First-principles data

K3AlCH2Se2 (space group Pbca), temperature: 300 by Boltzmann equation in PET-MAD, on a structure that the potential relaxed and DFT didn't -> average phonon linewidth as a percentage of frequency at 300 K from a BTE calculation with a machine learning potential (MLP) 9.19 %
K6AlVO6 (space group Cm), temperature: 300 by Boltzmann equation in PET-OMat, on a structure that the potential relaxed and DFT didn't -> average phonon linewidth as a percentage of frequency at 300 K from a BTE calculation with a machine learning potential (MLP) 8.90 %
Cs3AsS3 (space group P21/c), temperature: 300 by Boltzmann equation in PET-MAD, on a structure that the potential relaxed and DFT didn't -> average phonon linewidth as a percentage of frequency at 300 K from a BTE calculation with a machine learning potential (MLP) 13.13 %
Ba4Si4C3 (space group P21), temperature: 300 by Boltzmann equation in PET-MAD, on a structure that the potential relaxed and DFT didn't -> average phonon linewidth as a percentage of frequency at 300 K from a BTE calculation with a machine learning potential (MLP) 6.42 %, off-diagonal fraction κOD/κL at 300 K (phonon Boltzmann transport, MLFF) 30.94 %, MLIP-BTE ratio of four-phonon to total scattering for heat-conducting modes at T = 300 K 25.7 %, MFP below which phonons contribute 50% of κ_lat at 300 K (ML potential, BTE) 7.1 nm
Ag2BaSnTe4 (space group I222), temperature: 300 by Boltzmann equation in PET-MAD, on a structure that the potential relaxed and DFT didn't -> average phonon linewidth as a percentage of frequency at 300 K from a BTE calculation with a machine learning potential (MLP) 23.66 %
Cu2S (dicopper sulfide) (space group P21/c), temperature: 300 by Boltzmann equation in PET-MAD, on a structure that the potential relaxed and DFT didn't -> average phonon linewidth as a percentage of frequency at 300 K from a BTE calculation with a machine learning potential (MLP) 8.72 %
Zn3As2 (space group P-1), temperature: 300 by Boltzmann equation in PET-MAD, on a structure that the potential relaxed and DFT didn't -> average phonon linewidth as a percentage of frequency at 300 K from a BTE calculation with a machine learning potential (MLP) 23.88 %
WSi2 (space group Fddd), temperature: 300 by Boltzmann equation in PET-MAD, on a structure that the potential relaxed and DFT didn't -> average phonon linewidth as a percentage of frequency at 300 K from a BTE calculation with a machine learning potential (MLP) 0.55 %, off-diagonal fraction κOD/κL at 300 K (phonon Boltzmann transport, MLFF) 3.05 %, MLIP-BTE ratio of four-phonon to total scattering for heat-conducting modes at T = 300 K 1.9 %, MFP below which phonons contribute 50% of κ_lat at 300 K (ML potential, BTE) 55.2 nm
ZnGe7As2 (space group I-4m2), temperature: 300 by Boltzmann equation in PET-MAD, on a structure that the potential relaxed and DFT didn't -> average phonon linewidth as a percentage of frequency at 300 K from a BTE calculation with a machine learning potential (MLP) 0.54 %, off-diagonal fraction κOD/κL at 300 K (phonon Boltzmann transport, MLFF) 1.05 %, MLIP-BTE ratio of four-phonon to total scattering for heat-conducting modes at T = 300 K 8.6 %, MFP below which phonons contribute 50% of κ_lat at 300 K (ML potential, BTE) 139.0 nm
quadruple perovskite calcium copper titanium oxide, temperature: 300 by Boltzmann equation in PET-OMat, on a structure that the potential relaxed and DFT didn't -> average phonon linewidth as a percentage of frequency at 300 K from a BTE calculation with a machine learning potential (MLP) 5.12 %, off-diagonal fraction κOD/κL at 300 K (phonon Boltzmann transport, MLFF) 30.88 %, MLIP-BTE ratio of four-phonon to total scattering for heat-conducting modes at T = 300 K 17.7 %, MFP below which phonons contribute 50% of κ_lat at 300 K (ML potential, BTE) 3.3 nm
Li2VO2F (lithium vanadium oxyfluoride) (space group P-3m1), temperature: 300 by Boltzmann equation in PET-OMat, on a structure that the potential relaxed and DFT didn't -> average phonon linewidth as a percentage of frequency at 300 K from a BTE calculation with a machine learning potential (MLP) 8.21 %
CsTlPb2O3 (space group P213), temperature: 300 by Boltzmann equation in PET-MAD, on a structure that the potential relaxed and DFT didn't -> average phonon linewidth as a percentage of frequency at 300 K from a BTE calculation with a machine learning potential (MLP) 10.28 %
Ba8Sr2PtV6O24 (space group P-3), temperature: 300 by Boltzmann equation in PET-MAD, on a structure that the potential relaxed and DFT didn't -> average phonon linewidth as a percentage of frequency at 300 K from a BTE calculation with a machine learning potential (MLP) 12.37 %
CrF2 (space group P21/c), temperature: 300 by Boltzmann equation in PET-OMat, on a structure that the potential relaxed and DFT didn't -> average phonon linewidth as a percentage of frequency at 300 K from a BTE calculation with a machine learning potential (MLP) 3.11 %, off-diagonal fraction κOD/κL at 300 K (phonon Boltzmann transport, MLFF) 5.25 %, MLIP-BTE ratio of four-phonon to total scattering for heat-conducting modes at T = 300 K 11.9 %, MFP below which phonons contribute 50% of κ_lat at 300 K (ML potential, BTE) 9.2 nm
CsTl3V2O6 (space group Pm), temperature: 300 by Boltzmann equation in PET-OMat, on a structure that the potential relaxed and DFT didn't -> average phonon linewidth as a percentage of frequency at 300 K from a BTE calculation with a machine learning potential (MLP) 9.18 %
CsSe3 (space group Pbca), temperature: 300 by Boltzmann equation in PET-MAD, on a structure that the potential relaxed and DFT didn't -> average phonon linewidth as a percentage of frequency at 300 K from a BTE calculation with a machine learning potential (MLP) 18.52 %
Ag2Co2In(PO4)3 (space group C2/c), temperature: 300 by Boltzmann equation in PET-OMat, on a structure that the potential relaxed and DFT didn't -> average phonon linewidth as a percentage of frequency at 300 K from a BTE calculation with a machine learning potential (MLP) 3.71 %, off-diagonal fraction κOD/κL at 300 K (phonon Boltzmann transport, MLFF) 40.47 %, MLIP-BTE ratio of four-phonon to total scattering for heat-conducting modes at T = 300 K 12.1 %, MFP below which phonons contribute 50% of κ_lat at 300 K (ML potential, BTE) 2.9 nm
Ni2(SeO3)F2 (space group Pnma), temperature: 300 by Boltzmann equation in PET-OMat, on a structure that the potential relaxed and DFT didn't -> average phonon linewidth as a percentage of frequency at 300 K from a BTE calculation with a machine learning potential (MLP) 1.82 %, off-diagonal fraction κOD/κL at 300 K (phonon Boltzmann transport, MLFF) 7.91 %, MLIP-BTE ratio of four-phonon to total scattering for heat-conducting modes at T = 300 K 4.3 %, MFP below which phonons contribute 50% of κ_lat at 300 K (ML potential, BTE) 31.2 nm
ordered Cs0.5Li0.5N3 (space group I-42d), temperature: 300 by Boltzmann equation in PET-MAD, on a structure that the potential relaxed and DFT didn't -> average phonon linewidth as a percentage of frequency at 300 K from a BTE calculation with a machine learning potential (MLP) 37.81 %
NaInSb4 (space group C2), temperature: 300 by Boltzmann equation in PET-MAD, on a structure that the potential relaxed and DFT didn't -> average phonon linewidth as a percentage of frequency at 300 K from a BTE calculation with a machine learning potential (MLP) 23.30 %
Tl2Se (dithallium selenide) (space group R-3m), temperature: 300 by Boltzmann equation in PET-MAD, on a structure that the potential relaxed and DFT didn't -> average phonon linewidth as a percentage of frequency at 300 K from a BTE calculation with a machine learning potential (MLP) 5.90 %
Rb2P3 (space group Fddd), temperature: 300 by Boltzmann equation in PET-MAD, on a structure that the potential relaxed and DFT didn't -> average phonon linewidth as a percentage of frequency at 300 K from a BTE calculation with a machine learning potential (MLP) 9.53 %
ZnV2O6 (space group C2/m), temperature: 300 by Boltzmann equation in PET-MAD, on a structure that the potential relaxed and DFT didn't -> average phonon linewidth as a percentage of frequency at 300 K from a BTE calculation with a machine learning potential (MLP) 13.72 %
Cs2TlBi (space group Ibca), temperature: 300 by Boltzmann equation in PET-MAD, on a structure that the potential relaxed and DFT didn't -> average phonon linewidth as a percentage of frequency at 300 K from a BTE calculation with a machine learning potential (MLP) 5.63 %